Nd(HCO2)3 (#160) by r2SCAN => Bader partial charge averaged over Nd sites 2.36 e, Bader partial charge averaged over H sites 0.12 e, Bader partial charge averaged over C sites 1.68 e, Bader partial charge averaged over O sites -1.30 e
Y2MnInC (P4/mmm) by r2SCAN => Y 4d partial density of states at the Fermi level per eV per Y atom 0.50, Mn 3d partial density of states at the Fermi level per eV per Mn atom 0.29, In 5s partial density of states at the Fermi level per eV per In atom 0.011, In 5p partial density of states at the Fermi level per eV per In atom 0.39, C 2p partial density of states at the Fermi level per eV per C atom 0.11